Calculated properties

Formula  Case  Theory  Remark  Work function shift ΔΦ on coating (vacuum-level step, excluding band bending) [eV]
bare tetragonal SrTiO3(001), TiO2-ended  ordered monolayer of the thiol C18H38S (R-SH → RS* + H*, R = octadecyl, H* on a surface anion), 4.95 molecules per nm², 3 per cell  BEEF-vdW on rev-vdW-DF2 geometries  this kind of calculation missed its lab check; such changes were mostly too negative; protons moved, so the layer isn't quite the equation's product  -0.22